Calculated properties

formula	case	method	remark	net W growth per cycle (100 °C) [atoms/nm²]	net W growth per cycle (200 °C) [atoms/nm²]	net W growth per cycle (300 °C) [atoms/nm²]
thermal atomic layer deposition of W on W(110) using W(CH₃)₆, NH₃ and H₂, pulsed in that order	doses: 10 Pa for 2 s then 100 Pa for 10 s then 100 Pa for 10 s, with 5 s purges	a mean-field microkinetic model on r2SCAN+rVV10//rev-vdW-DF2 (worse than guessing on published processes)	this model missed its lab check; the model has no sink for the precursor's carbon, so any that stays limits growth; saturation is unsure, as dense layers rebuild the surface; no growth of W, with solid C favoured; that may be false, as this functional puts deposition too far uphill	0.00	0.013	0.00